Calculated properties

compound; case; theory; remark; result
S segregated to the coincidence interface between Cu(111) and N-terminated wurtzite AlN(000-1); solute on the most compressed Cu site, one per 0.72 nm², 13:9 cell match, 13.9° rotation, AlN strain -2.2% and -2.2%; r2SCAN; "not checked against measurements; an idealized interface, with no sites tried inside the AlN"; segregation energy from a substitutional site in bulk Cu (negative if bound) -0.41 eV
sulfur impurity at the CSL Σ3 (112)[1-10] symmetric tilt boundary in face-centred cubic copper; 1 solute atom per 0.63 nm²; PBEsol; the same calculation in r2SCAN missed its lab check; segregation energy from a substitutional site in bulk Cu (negative if bound) (most stable site) -0.41 eV
P at the coincidence interface of Cu(111) with β-Si3N4(0001); one solute atom per 0.50 nm², matched at 9:1 surface cells, rotated by 0°, Si3N4 strained by -0.3% and -0.3%; r2SCAN; "not checked against measurements; an idealized interface, with no sites tried inside the Si3N4"; segregation energy from a substitutional site in bulk Cu (negative if bound) (most stable site) -0.52 eV
Mg at the coincidence interface between Cu(111) and bilayer graphene; a single solute atom per 0.66 nm², 12:13 in-plane cell ratio, misoriented by 16.1°, graphene strained -1.5%/-1.5%; rev-vdW-DF2; "not checked against measurements; an idealized interface, with no sites tried inside the graphene"; segregation energy from a substitutional site in bulk Cu (negative if bound) (most stable site) -0.47 eV
Mg at the coincidence interface of Cu(111) with bcc Ta(110); substituting on the most compressed Cu site, one solute atom per 0.78 nm², matched at 14:10 surface cells, rotated by 10.2°, Ta strained by 3.1% and -2.7%; r2SCAN; "not checked against measurements; an idealized interface, with no sites tried inside the Ta"; segregation energy from a substitutional site in bulk Cu (negative if bound) 0.10 eV
S at the Cu/TiN coincidence phase boundary with (111) planes facing each other and Ti-terminated TiN; one solute per 0.66 nm² of interface, lattice-matched at 4:3 surface cells with a 30° twist, mismatch strain of -2.4% and -2.4% taken up by TiN; PBEsol; "not checked against measurements; an idealized interface, with no sites tried inside the TiN"; segregation energy from a substitutional site in bulk Cu (negative if bound) (most stable site) -1.09 eV
sulfur at the coincidence-lattice interface of copper (111) with the nitrogen-terminated (0001) face of WC-type TaN; most open Cu site substituted (one solute per 0.66 nm²), 4:3 commensurate cells, misorientation 30°, TaN strains -0.6% and -0.6%; r2SCAN; "not checked against measurements; an idealized interface, with no sites tried inside the TaN"; segregation energy from a substitutional site in bulk Cu (negative if bound) 0.27 eV
Bi at the Cu/SiO2 coincidence phase boundary, (111) plane of Cu against the O-terminated (0001) plane of α-quartz SiO2; one solute per 0.66 nm² of interface, lattice-matched at 4:1 surface cells with a 0° twist, mismatch strain of 2.8% and 2.8% taken up by SiO2; RPBE; "not checked against measurements; an idealized interface, with no sites tried inside the SiO2"; segregation energy from a substitutional site in bulk Cu (negative if bound) (most stable site) -0.93 eV
Cu(111)/Si-terminated 3C-SiC(111) coincidence interface containing Pd; solute on the most compressed Cu site, one per 0.72 nm², 13:9 cell match, 13.9° rotation, SiC strain -1.4% and -1.4%; r2SCAN; "not checked against measurements; an idealized interface, with no sites tried inside the SiC"; segregation energy from a substitutional site in bulk Cu (negative if bound) 0.00 eV
Sn at the Cu(111)/Ru(0001) coincidence interface; substituting on the most compressed Cu site, one solute atom per 0.72 nm², matched at 13:12 surface cells, rotated by 16.1°, Ru strained by -2.7% and -2.7%; r2SCAN; "not checked against measurements; an idealized interface, with no sites tried inside the Ru"; segregation energy from a substitutional site in bulk Cu (negative if bound) 0.08 eV
Ag at the Cu(111)/Ta2N(0001) coincidence interface (trigonal Ta2N, Ta-terminated); one solute per 0.72 nm² of interface, lattice-matched at 13:9 surface cells with a 13.9° twist, mismatch strain of -1.2% and -1.2% taken up by Ta2N; r2SCAN; "not checked against measurements; an idealized interface, with no sites tried inside the Ta2N"; segregation energy from a substitutional site in bulk Cu (negative if bound) (most stable site) -0.14 eV